DFT results

compound & method & remark & pressure [GPa] \\
\hline
melt-quenched amorphous C$_{74}$H$_{26}$ (at.%, density 2.023 g/cm³) & r2SCAN+rVV10 & a learned potential made the glass & 4.9 \\
melt-quenched amorphous Si$_{57}$C$_{43}$ (density 2.589 g/cm³) & r2SCAN+rVV10 & a learned potential made the glass & -8.7 \\
amorphous B46H38N16 at 1.966 g/cm³ & r2SCAN+rVV10 & a learned potential made the glass & 8.6 \\
melt-quenched amorphous Si$_{91}$H$_{9}$ (at.%, density 2.272 g/cm³) & r2SCAN+rVV10 & a learned potential made the glass & 0.7 \\
melt-quenched amorphous Si$_{51}$C$_{21}$N$_{15}$H$_{13}$ (at.%, density 2.253 g/cm³) & r2SCAN+rVV10 & a learned potential made the glass & -3.5 \\
melt-quenched amorphous Si$_{65}$N$_{25}$H$_{10}$ (at.%, density 2.596 g/cm³) & r2SCAN+rVV10 & a learned potential made the glass & 2.9 \\
amorphous Si53H26N11C10 at 2.254 g/cm³ & r2SCAN+rVV10 & a learned potential made the glass; the alloy has partly unmixed & 1.3 \\
amorphous Si51H49 at 1.983 g/cm³ & r2SCAN+rVV10 & a learned potential made the glass & 6.1 \\
melt-quenched amorphous Si$_{41.5}$N$_{53.5}$H$_{5}$ (at.%, density 2.8 g/cm³) & r2SCAN+rVV10 & a learned potential made the glass & -6.6 \\
melt-quenched amorphous Si$_{22}$C$_{54}$N$_{14}$O$_{10}$ (density 2.592 g/cm³) & r2SCAN+rVV10 & a learned potential made the glass & -2.1 \\
melt-quenched amorphous Si$_{81}$H$_{19}$ (at.%, density 2.246 g/cm³) & r2SCAN+rVV10 & a learned potential made the glass & 3.5 \\
melt-quenched amorphous Si$_{55}$N$_{8}$H$_{37}$ (at.%, density 2.264 g/cm³) & r2SCAN+rVV10 & a learned potential made the glass & 7.1 \\
amorphous B64N29H7 at 3.092 g/cm³ & r2SCAN+rVV10 & a learned potential made the glass; the glass is under strong stress & 25.5 \\
amorphous C42Si42N16 at 2.716 g/cm³ & r2SCAN+rVV10 & a learned potential made the glass & -6.5 \\
melt-quenched amorphous Si$_{30}$N$_{38}$H$_{32}$ (at.%, density 2.522 g/cm³) & r2SCAN+rVV10 & a learned potential made the glass & 3.6 \\
melt-quenched amorphous Si$_{50}$N$_{50}$ (at.%, density 2.854 g/cm³) & r2SCAN+rVV10 & a learned potential made the glass & -4.5 \\
melt-quenched amorphous Si$_{19}$C$_{50}$H$_{31}$ (at.%, density 1.668 g/cm³) & r2SCAN+rVV10 & a learned potential made the glass & -0.8 \\
melt-quenched amorphous Si$_{50}$C$_{50}$ (at.%, density 2.539 g/cm³) & r2SCAN+rVV10 & a learned potential made the glass; the glass is under strong stress & -12.7 \\
melt-quenched amorphous B$_{78}$N$_{22}$ (density 2.094 g/cm³) & r2SCAN+rVV10 & a learned potential made the glass; the alloy has partly unmixed & -2.2 \\
amorphous B58Si25H9C8 at 1.872 g/cm³ & r2SCAN+rVV10 & a learned potential made the glass & -4.3 \\
melt-quenched amorphous Si$_{10}$B$_{75}$N$_{15}$ (density 2.677 g/cm³) & r2SCAN+rVV10 & a learned potential made the glass & 3.3 \\
melt-quenched amorphous Si$_{21}$B$_{35}$C$_{44}$ (density 2.629 g/cm³) & r2SCAN+rVV10 & a learned potential made the glass & -3.1 \\
amorphous C61Si28H6N5 at 2.060 g/cm³ & r2SCAN+rVV10 & a learned potential made the glass & -3.1 \\
amorphous Si50H27N13B10 at 1.971 g/cm³ & r2SCAN+rVV10 & a learned potential made the glass & -0.7 \\
melt-quenched amorphous Si$_{29}$C$_{42}$H$_{29}$ (at.%, density 2.321 g/cm³) & r2SCAN+rVV10 & a learned potential made the glass & -0.5 \\
melt-quenched amorphous B$_{75}$H$_{25}$ (at.%, density 1.286 g/cm³) & r2SCAN+rVV10 & a learned potential made the glass & -2.0 \\
amorphous Si79C21 at 2.414 g/cm³ & r2SCAN+rVV10 & a learned potential made the glass & -3.6 \\
melt-quenched amorphous B$_{20}$C$_{27}$N$_{18}$H$_{35}$ (at.%, density 2.820 g/cm³) & r2SCAN+rVV10 & a learned potential made the glass; the glass is under strong stress & 45.0 \\
melt-quenched amorphous Si$_{24}$C$_{46}$N$_{30}$ (density 2.791 g/cm³) & r2SCAN+rVV10 & a learned potential made the glass & 2.1 \\
melt-quenched amorphous Si$_{60}$B$_{11}$N$_{21}$H$_{8}$ (at.%, density 2.279 g/cm³) & r2SCAN+rVV10 & a learned potential made the glass; the alloy has partly unmixed & -1.2 \\
melt-quenched amorphous B$_{59}$N$_{41}$ (density 3.486 g/cm³) & r2SCAN+rVV10 & a learned potential made the glass; the glass is under strong stress & 42.5 \\
melt-quenched amorphous Si$_{44}$C$_{56}$ (density 2.352 g/cm³) & r2SCAN+rVV10 & a learned potential made the glass & -8.2 \\